Computed values

With rSCAN, we obtain for orthorhombic CaSn2O4 in No. 74 a calculated widest gap in the density of states around E_F of 1.822 eV and a calculated energy gap between occupied and unoccupied states of 1.822 eV.